## OH-terminated amorphous HfO₂ (6.7 OH nm⁻²), reaction O-H* + Y(MeCp)3 → O-Y(MeCp)2* + MeCpH (Y(MeCp)3 = tris(methylcyclopentadienyl)yttrium), 1.19 nm² periodic slab model
ωB97M-V//r2SCAN+rVV10 results
remark: not checked against measurements; one patch of a glass that a learned potential made; the gaseous product is hardly bound there
reaction energy before product desorption, relative to the separated reactants: -1.32 eV